{"formula": "wz-Ga0.75Sc0.25N with a cation-site La concentration of 12.5%", "case": "zero external stress, random alloy modelled by one Ga30Sc12La6N48 SQS", "xc": "r2SCAN", "remark": "the same calculation in HSE06 missed its lab check", "computed band gap (counting any defect levels) [eV]": 2.10}
{"formula": "gaseous Co(CO)(NO)(CNMe)", "case": "name: carbonyl(methyl isocyanide)(nitrosyl)cobalt", "xc": "r²SCAN-D4//ωB97X-D3(BJ)", "first vertical ionization energy [eV]": 7.11}
{"formula": "the Σ37 (610)[001] symmetric tilt grain boundary in bcc Mo", "xc": "RPBE", "remark": "the same calculation in r2SCAN missed its lab check", "grain boundary formation energy [J m-2]": 1.699}
{"formula": "(101) surface of α-cristobalite SiO2 with a single-silanol density of 4.9 nm⁻²", "case": "Nb atom (bonded to 5 F, and to O of the surface) of intact adsorbed NbF5, adsorbed at an areal density of 0.61/nm²", "xc": "r²SCAN ΔSCF on r²SCAN+rVV10 geometries", "remark": "not checked against measurements; less sure, as electrons probably drifted into a level that the hole pulls down; less sure for a transition metal in a compound", "niobium 3d5/2 core-electron binding energy shift (ΔCEBE) from Nb bonded to 5 F in gaseous NbF5 [eV]": -1.22, "Nb 3d5/2 final-state shift (screening part only) vs. Nb bonded to 5 F in NbF5(g) [eV]": -0.95}
{"formula": "unsupported (-101) nanosheet comprising 8 cationic layers of m-Hf0.5Zr0.5O2 (P21/c)", "case": "ordering: alternating Hf/Zr planes, surface substitution: O → 2 F, substitutions per face per cell: 1, cell area: 35 Å²", "xc": "HSE06 on r²SCAN+rVV10 geometries", "remark": "this method missed its lab check; the k-mesh can miss a band edge", "ionisation potential from the bulk valence band maximum averaged over the two faces [eV]": 9.46}
{"formula": "cubic scandium trialuminide", "sg": "Pm-3m", "case": "vacancy-mediated Co diffusion, substitutional on the Al site, paired with V_Al", "xc": "r2SCAN", "remark": "this method missed its lab check", "extrinsic diffusion activation energy (fixed vacancy concentration) [eV]": 1.42}
{"formula": "a free-standing (101) film of 8 cation layers cut from polar orthorhombic (Pca21) ZrO2", "case": "polar axis c, with 1 × (O replaced by N on the positive face and H⁺ added on the negative face) per 37 Å² cell", "xc": "LDA on r²SCAN+rVV10 geometries", "remark": "not checked against measurements; sensitive to the arrangement of H", "vacuum-level shift on going from the negatively to the positively polarised face [eV]": 0.39}
{"formula": "aqueous conversion of [B(C6H6O7)(OH)(H2O)] (tetrahedral, singlet, ligand bound by 1 alcohol O and 1 carboxyl O, protonated at carboxyl O ×2) to [B(C6H6O7)(OH)] (trigonal planar, singlet, ligand bound by 1 alcohol O and 1 carboxyl O, protonated at carboxyl O ×2)", "case": "balanced by liquid water; ligand, in any protonation state: citrate", "xc": "LC-ωPBE-D3(BJ)/SMD//B3LYP-D4 with no outer waters", "remark": "not checked against measurements", "ΔG° at 25 °C [kJ mol⁻¹]": -9.1}
{"formula": "a-InGaZnO4 obtained at a quenching rate of 270 K ps⁻¹", "case": "O atom (bonded to 1 In, 2 Ga and 1 Zn at 1.90 to 2.47 Å), undefected host, quenched structure no. 1", "xc": "r²SCAN with semicore states", "remark": "such values missed their lab check; a learned potential made the glass", "oxygen-17 quadrupolar coupling C_Q [MHz]": 2.63}
{"formula": "Ru(0001) (clean surface)", "case": "reaction RuCp2 → C10H9Ru* + H* (by C-H scission; RuCp2 = bis(cyclopentadienyl)ruthenium) at a full inhibitor layer of acetylacetone (enol) (bound by Hacac → C5H7O2* + ½ H2; 2.5 per nm²), less one molecule per cell,, supercell area of 1.57 nm²", "xc": "rev-vdW-DF2//r²SCAN+rVV10", "remark": "not checked against measurements", "apparent barrier (transition state vs. separated reactants) [eV]": -0.20, "activation barrier relative to the adsorbed state [eV]": 0.46, "increase in TS energy caused by the inhibitor, relative to the uninhibited surface, each at its best site [eV]": 1.51, "ΔE, separated reactants → adsorbed products [eV]": -0.50}
{"formula": "an adatom of P on free-standing monolayer phosphorene", "xc": "dielectric-dependent range-separated hybrid r²SCAN", "remark": "such values missed their lab check", "(+/0) defect level above the top of the valence band [eV]": 0.82, "(+/0) defect level below the bottom of the conduction band [eV]": 1.33, "vacuum-aligned ε(+1/0) [eV]": -4.94, "(0/-) defect level above the top of the valence band [eV]": 1.54, "(0/-) defect level below the bottom of the conduction band [eV]": 0.61, "vacuum-aligned ε(0/-1) [eV]": -4.22}
{"formula": "clean Si(111)-2×2 with adatoms", "case": "reaction NH3(g) → NH2* + H* (dissociative adsorption; NH2 goes to the Si adatom and H to the Si rest atom) at an adatom and the nearest rest atom (bare Si and bare Si), simulation cell of area 1.54 nm²", "xc": "rev-vdW-DF2//r²SCAN+rVV10", "remark": "r2SCAN+rVV10 missed its lab check on barriers; a spin crossing wasn't calculated; the surface has already gained unpaired spins", "activation energy Ea measured from the adsorbed state [eV]": 0.51}
{"formula": "amorphous Al2O3 with 7.2 OH/nm²", "case": "trimethylgallium adsorbed on a full inhibitor layer of (dimethylamino)trimethylsilane (bound by SiMe3(NMe2) + H* → SiC3H9* + C2H7N; 2.7 per nm²), supercell area of 1.11 nm²", "xc": "transition-state theory on ωB97M-V//r²SCAN+rVV10", "remark": "not checked against measurements; one patch of a glass that a learned potential made; the slab has a lower form; with estimated vibrations", "Ea(molecular desorption, 250 °C) in the Arrhenius rate law [eV]": 0.53, "base-10 logarithm of the rate constant for desorption of the intact molecule in s⁻¹ at 150 °C": 9.8, "base-10 logarithm of the rate constant for desorption of the intact molecule in s⁻¹ at 250 °C": 11.0, "base-10 logarithm of the rate constant for desorption of the intact molecule in s⁻¹ at 350 °C": 11.8}
{"formula": "reaction Hhfac* → hfac* + H* on Rh(211)", "case": "Hhfac: hexafluoroacetylacetone (enol), hfac: hexafluoroacetylacetonate", "xc": "RPBE//rev-vdW-DF2", "remark": "not checked against measurements", "reaction energy with each species adsorbed separately [eV]": 0.23}
{"formula": "aluminum nitride", "case": "Li atom occupying an Al lattice site (Li_Al), -2 charge state, 1 × 10²⁰ defects per cm³, excluding scattering by free carriers, isotropic average", "xc": "PBEsol (partly with r²SCAN force constants) + T-matrix and Boltzmann transport", "remark": "the same calculation in r2SCAN missed its lab check on dopants that give free carriers; the defect's scattering is probably a little low", "lattice thermal conductivity κL at 300 K including only the force-constant perturbation of the defect [W/(m K)]": 172}
{"formula": "gas-phase reaction PdCp2 + H2O → PdCp(OH) + CpH", "xc": "CCSD(T)//PBE0-D3(BJ)", "remark": "not checked against measurements; a ground state's spin is unsure", "heat of reaction at 298 K (ΔH, negative if exothermic) [kJ mol⁻¹]": 138.0}
{"formula": "tetragonal (P42/nmc) HfO2 with Ba on 6.25% of the cation sites and Mo on 6.25% of the cation sites", "case": "stress-free, one quasi-random Hf28Ba2Mo2O64 cell", "xc": "r²SCAN+rVV10", "remark": "this method missed its lab check; the tetragonal cell is distorted, and is tetragonal only on average", "orientationally averaged static dielectric constant, clamped cell": 33.7, "lowest principal static κ at fixed strain": 23.1, "ε2^S (static, ε1^S ≤ ε2^S ≤ ε3^S, principal values)": 35.5, "largest principal static εr at constant strain": 42.6}
{"formula": "β-silicon nitride", "sg": "P6_3/m", "case": "Cr atom occupying a Si lattice site (Cr_Si), charge 0, spin 1, about Cs symmetry, nucleus: Cr with 4 N at 1.79 to 1.84 Å, part of the defect and with the most spin", "xc": "r²SCAN on HSE06 geometries", "remark": "transition-metal guests' couplings missed their lab check; the orbital term is left out, and may be large; in a test radical the isotropic part was over 25% off the all-electron value", "chromium-53 anisotropic hyperfine coupling T (A∥ = a_iso + 2T) [MHz]": 4.66}
{"formula": "gas-phase dissociative ionization e⁻ + Al(tBu)Cl2 → AlCl2 + tBu⁺ + 2 e⁻", "xc": "B2GP-PLYP-D3(BJ)//ωB97X-D3(BJ)", "remark": "not checked against measurements", "thermochemical threshold Eth(0 K) [eV]": 9.69}
{"formula": "W(110) (clean surface)", "case": "reaction MoCp2H2 → MoH(C5H5)2* + H* (MoCp2H2 = bis(cyclopentadienyl)dihydridomolybdenum), supercell area of 1.13 nm²", "xc": "optB88-vdW//r²SCAN+rVV10", "remark": "r2SCAN+rVV10 missed its lab check on barriers; the adsorbed molecule has a nearly broken bond", "activation barrier relative to the adsorbed state [eV]": 0.36}
{"formula": "polar orthorhombic (Pca21) HfO2 with Ba on 3.12% of the cation sites and compensating vacancies on 1.56% of the O sites", "case": "clamped to the polar phase's (111) plane at -3% biaxial strain, in its own lowest orientation, one quasi-random Hf31BaO63 cell", "xc": "r²SCAN+rVV10", "remark": "not checked against measurements", "computed band gap (counting any defect levels) [eV]": 4.40}
{"formula": "gaseous TeO2Cl2⁺", "case": "doublet, cation of: dichlorodioxotellurium", "xc": "ωB97X-D3(BJ)", "highest Hirshfeld-partitioned spin population at a single O center": 0.93, "Hirshfeld spin on each Cl": 0.00}
{"formula": "two-atom system of uncharged I and Xe in free space", "case": "lowest electronic state found, relative to the separated-atom limit", "xc": "scalar-relativistic MP2", "remark": "not checked against measurements", "interatomic potential at 2.4 Å [eV]": 2.973, "interatomic potential at 2.6 Å [eV]": 1.415, "interatomic potential at 2.8 Å [eV]": 0.636, "interatomic potential at 3 Å [eV]": 0.258, "interatomic potential at 3.25 Å [eV]": 0.053, "interatomic potential at 3.5 Å [eV]": -0.021}
{"formula": "HfO2 (amorphous)", "case": "reaction Hf-O + NH3 → Hf-NH2 + H-O of one molecule with one Hf-O bond, a single bond of length 3.55 Å selected for low TS energy, target Hf bound to 6 O, departing O bound to 3 Hf at 85°, 95° and 126° from the bond", "xc": "PBE0-D3(BJ) on r²SCAN+rVV10 geometries", "remark": "the same calculation in r2SCAN+rVV10 missed its lab check on reaction energies; a learned potential made the glass; other bonds change too; the search is unsure in glasses with a metal; the attacked bond doesn't fully break; counted from a lower form of the glass", "energy of reaction from the separated gas molecule and glass, negative when energetically favored [eV]": 0.29}